HSE06 predicts that carborundum (SiC) (P-6m2) has a computed band gap of 2.38 eV. In the lab, SiC (6H) shows a band gap of 3.0 eV (indirect, approximate).

RPBE predicts that TiNbSiGe (Pmm2) has a density of states within about 0.4 eV of the Fermi level of 0.592 states/eV per atom.

r2SCAN predicts that Zn4TeSSe2 (P3m1) (1/1 SL) has a computed band gap of 0.97 eV.

PBEsol predicts that Sr2HfTaO6 (P4/mmm) (2/2 SL) has a volume of 13.4 Å³ per atom.

PET-OMat-S (machine-learned potential) gives Ta2NbC3 (P-62m) a formation energy of -0.20 eV per atom.

vdW-DF-cx predicts that a freestanding sheet of MnBi2Te4 has a magnetic moment of 0.71 μB per atom.

r2SCAN predicts that tetragonal barium metatitanate (P4mm) has a computed band gap of 2.29 eV. In experiments on BaTiO3 (P4mm), the band gap is 3.2 eV (tetragonal).

rev-vdW-DF2 gives a freestanding sheet of gallium monoselenide (GaSe) (parallel-stacked bilayer, Se on top of Se) an electron affinity of 4.27 eV.

r²SCAN+D3(BJ) predicts that SbAsS2I2 (P21/m) (4 + 4 superlattice) has a volume of 28.9 Å³ per atom.

PBE+D3 predicts that a freestanding sheet of indium(II) selenide (InSe) (two monolayers stacked with a 180° twist, selenium above indium) has an electron affinity of 4.62 eV.

optB86b-vdW gives Li2Al3Ag3 (Pmmm) (1/1 SL) a computed band gap of 0.00 eV.

revPBE+D3(BJ) gives Ga2PAs (Cm) a formation energy of -0.34 eV per atom.